Calculated properties

Crystal, Symmetry, System, Functional, Result
Cs₄SiTe₄, P4̄3n, -, HSE06 hybrid DFT, calculated minimum vertical gap between the valence and conduction bands 2.82 eV
ScGe₂, Cmcm, -, r2SCAN meta-GGA, formation energy from the elements -0.57 eV atom⁻¹
ZnCr(BO₃)₂, R3̄, -, r2SCAN+U, formation energy from the elements -2.26 eV atom⁻¹
ReOs₃, P6₃/mmc, -, r2SCAN meta-GGA, formation energy from the elements -0.09 eV atom⁻¹
Mn₃Nb₆O₁₁, P3̄m1, "double counting: following, bands: pbesol, kelvin: 600, wavelength: 633", PBEsol+DMFT at 600 K with no U on the anions, "paramagnetic band gap in the DMFT optical calculation 0.3 eV; reflectance at a wavelength of 633 nm from dynamical mean-field theory 40 %; optical absorption coefficient α at λ = 633 nm (DMFT) 31.2 per μm; threshold energy hν for an absorption coefficient of 5 per μm (insulator, DMFT) 1.4 eV; fraction of incident solar energy absorbed by the 200 nm insulating layer in DMFT 77 %"
ordered Ge₀.₂₅Si₀.₇₅C, Pmn2₁, -, DD-RSH-CAM with spin-orbit coupling, "calculated bandgap difference (lowest direct − fundamental, DD-RSH-CAM) 0.27 eV"
AlNbO3, Pmn21, -, first-order quasi-harmonic phonons in HSE06 (with r2SCAN's k-mesh correction), quasi-harmonic atomic volume at 300 K (HSE06) 10.96 Å3/atom; HSE06 share of the thermal expansion from γ > 0 modes offset by γ < 0 modes at 300 K 24 %
ordered W₀.₇₅Mo₀.₂₅, Fm3̄m, -, r2SCAN meta-GGA, net magnetization 0.00 μB per atom